Computed values

With r²SCAN+rVV10, we obtain for monoclinic TiNi2Al5 in P2/m a near-Fermi-level density of states (DOS, window half-width ≈ 0.2 eV) of 0.547 states/eV per atom.

Calculations on cubic Ba2PtNiO6 in Fm-3m with OFR2 yield a near-Fermi-level density of states (DOS, window half-width ≈ 0.2 eV) of 0.534 states/eV per atom, a spin polarisation near the Fermi level of -76.70 % and a maximum local spin moment of 1.660 Bohr magnetons.